First-principles data

MnCo3Al2 [P4/mmm], (110) surface by PET-MAD, on structures that it relaxed and DFT didn't (remark: on (110), with the saddle 0.53 eV below the gas) → MLIP activation barrier E_a for N2 dissociation from the gas phase at MLIP-optimized geometries 0.00 eV
monoclinic VSiO3 [C2/c], (110) surface by PET-MAD, on structures that it relaxed and DFT didn't (remark: on (110), with the saddle 0.18 eV below the gas) → MLIP activation barrier E_a for N2 dissociation from the gas phase at MLIP-optimized geometries 0.00 eV
InZr2N MAX phase, (10-10) surface by PET-MAD, on structures that it relaxed and DFT didn't (remark: on (10−10), next to In and Zr) → MLIP activation barrier E_a for N2 dissociation from the gas phase at MLIP-optimized geometries 0.11 eV, dissociation barrier of adsorbed N2 (MLIP, on MLIP-relaxed structures) 0.98 eV, transition-state energy for N2 dissociation (MLIP energies and geometries) 0.108 eV, N2 dissociation final-state energy E_FS (adjacent fragments, ML potential energies and geometries) -1.62 eV